When Te substituting for Se (3-fold site) in Sb5Se8 in F-43m (1 in 32) is calculated with BEEF-vdW (remark: doubtful: the cells may differ in a second way, such as a distortion that only some of them made, so their differences needn't come from the stated change), the electronic DOS in a window of about ±0.4 eV centered on the Fermi energy is 0.238 states/eV per atom.
When Ti4Ta3NbC8 in P-1 is calculated with r2SCAN+rVV10, the electronic DOS in a window of about ±0.4 eV centered on the Fermi energy is 0.289 states/eV per atom.
We ran r2SCAN+rVV10 on PtNi2Ag3O6 in C2/m and found that its electronic DOS in a window of about ±0.4 eV centered on the Fermi energy is 0.328 states/eV per atom, its spin polarization ratio near the Fermi energy is 89.15 % and its highest spin magnetic moment among all atomic sites is 1.373 μB.
We ran HSE06 on Sc4Ir3Ag in R-3m and found that its electronic DOS in a window of about ±0.4 eV centered on the Fermi energy is 0.413 states/eV per atom.
We ran r2SCAN+SOC on CaMg2Ir in Cmcm and found that its electronic DOS in a window of about ±0.4 eV centered on the Fermi energy is 0.425 states/eV per atom.
When Ru2IrNiAl4 in R-3m is calculated with BLYP, the electronic DOS in a window of about ±0.4 eV centered on the Fermi energy is 0.201 states/eV per atom.
We ran PBEsol on a Zn substitutional on Al in V4MoAl in P4/mmm (1 in 4) and found that its electronic DOS in a window of about ±0.4 eV centered on the Fermi energy is 0.951 states/eV per atom.
When V6CrOsRu4 in Immm is calculated with r2SCAN+rVV10, the electronic DOS in a window of about ±0.4 eV centered on the Fermi energy is 1.067 states/eV per atom and the energy of mixing ΔE_mix (reference states: V6CrRu5 and V6CrOs5, both in space group Immm) is -3.910 meV atom⁻¹.
When Cu3AlTe4 in P-43m is calculated with rVV10, the electronic DOS in a window of about ±0.4 eV centered on the Fermi energy is 0.504 states/eV per atom.
We ran vdW-DF on a Rh substitutional on Co (16-fold site) in HfCo5 in F-43m (1 in 20) and found that its electronic DOS in a window of about ±0.4 eV centered on the Fermi energy is 1.349 states/eV per atom, its spin polarization ratio near the Fermi energy is -65.86 %, its total spin magnetic moment of the cell is 25.46 μB and its highest spin magnetic moment among all atomic sites is 1.596 μB.
When ZrRh3Zn2 in P-3m1 is calculated with r2SCAN+SOC, the electronic DOS in a window of about ±0.4 eV centered on the Fermi energy is 0.353 states/eV per atom.
When a neutral O interstitial in La2Y2Sn2O in I4/mmm (35-atom cell) is calculated with r2SCAN, the electronic DOS in a window of about ±0.4 eV centered on the Fermi energy is 0.663 states/eV per atom.
We ran PBEsol on a neutral Nb vacancy in Nb2Ru in I4/mmm (27-atom cell) (remark: doubtful) and found that its electronic DOS in a window of about ±0.4 eV centered on the Fermi energy is 0.781 states/eV per atom.
When a neutral Pd self-interstitial in Y3PdZn3Si2 in P31m (27-atom cell) is calculated with r2SCAN+D3(BJ), the electronic DOS in a window of about ±0.4 eV centered on the Fermi energy is 0.389 states/eV per atom.
We ran HSE06 on Au6AgIn3 in P21/m and found that its electronic DOS in a window of about ±0.4 eV centered on the Fermi energy is 0.267 states/eV per atom.
When SrCa2Pt8Pd in C2/m is calculated with PBEsol, the electronic DOS in a window of about ±0.4 eV centered on the Fermi energy is 0.604 states/eV per atom.
We ran r2SCAN on a Co substitutional on Ni (next to 8 Ni and 4 Pt) in PtNi2 in C2/m (1 in 24) and found that its electronic DOS in a window of about ±0.4 eV centered on the Fermi energy is 1.051 states/eV per atom, its spin polarization ratio near the Fermi energy is -68.70 %, its total spin magnetic moment of the cell is 26.09 μB and its highest spin magnetic moment among all atomic sites is 2.125 μB.
When a Pt substitutional on Si in A15 Mo3Si in Pm-3n (1 in 8) is calculated with PBEsol, the electronic DOS in a window of about ±0.4 eV centered on the Fermi energy is 0.502 states/eV per atom.
When a neutral vacancy on the Pd sublattice in Sc3Pd2In3 in P-62m (24-atom cell) is calculated with PBEsol, the electronic DOS in a window of about ±0.4 eV centered on the Fermi energy is 0.644 states/eV per atom.
When a C substitutional on N (next to 6 Sc) in ZrSc3N4 in Pm-3m (1 in 16) is calculated with revTPSS (remark: doubtful), the electronic DOS in a window of about ±0.4 eV centered on the Fermi energy is 0.139 states/eV per atom.
We ran optB86b-vdW on Sc3P2Bi in P63/mmc and found that its electronic DOS in a window of about ±0.4 eV centered on the Fermi energy is 0.396 states/eV per atom.
When a Pb substitutional on Al (10-fold site) in Hf2TiRh2NiAl3 in Amm2 (1 in 9) is calculated with rev-vdW-DF2, the electronic DOS in a window of about ±0.4 eV centered on the Fermi energy is 0.497 states/eV per atom.
We ran MS-B86bl on TiPt4S3Se7 in Cm and found that its electronic DOS in a window of about ±0.4 eV centered on the Fermi energy is 0.138 states/eV per atom.
We ran HSE06 on AuAg6In2 in C2/m and found that its electronic DOS in a window of about ±0.4 eV centered on the Fermi energy is 0.246 states/eV per atom.
We ran TM on Fe11CoNi4 in C2/m and found that its electronic DOS in a window of about ±0.4 eV centered on the Fermi energy is 0.830 states/eV per atom, its spin polarization ratio near the Fermi energy is -51.84 % and its highest spin magnetic moment among all atomic sites is 2.639 μB.
We ran PBEsol on a neutral C vacancy (next to 6 W) in TaWC in P-3m1 (48-atom cell) and found that its electronic DOS in a window of about ±0.4 eV centered on the Fermi energy is 0.358 states/eV per atom.
When an O substitutional on N in Ba3CrN3 in P63/m (1 in 12) is calculated with r2SCAN, the electronic DOS in a window of about ±0.4 eV centered on the Fermi energy is 0.132 states/eV per atom, the spin polarization ratio near the Fermi energy is 0.96 %, the total spin magnetic moment of the cell is 1 μB and the highest spin magnetic moment among all atomic sites is 0.787 μB.
When a neutral vacancy on the P sublattice (9-fold site) in NbCoP in P31m (27-atom cell) is calculated with r2SCAN+rVV10, the electronic DOS in a window of about ±0.4 eV centered on the Fermi energy is 0.645 states/eV per atom.
When a La substitutional on Zr in cubic Laves phase ZrCo2 (1 in 8) is calculated with PBEsol, the electronic DOS in a window of about ±0.4 eV centered on the Fermi energy is 1.255 states/eV per atom.
When Ga7Al7O12F2 in R-3 (far pair) is calculated with r2SCAN, the electronic DOS in a window of about ±0.4 eV centered on the Fermi energy is 0.093 states/eV per atom.
We ran OFR2 on a neutral Ca-on-Pt antisite in Ca2Pt2Pd2P3 in I-4m2 (36-atom cell) and found that its electronic DOS in a window of about ±0.4 eV centered on the Fermi energy is 0.364 states/eV per atom.
When a Sb substitutional on Sn in La4Sn3 in I-43d (1 in 12) is calculated with BEEF-vdW, the electronic DOS in a window of about ±0.4 eV centered on the Fermi energy is 0.787 states/eV per atom.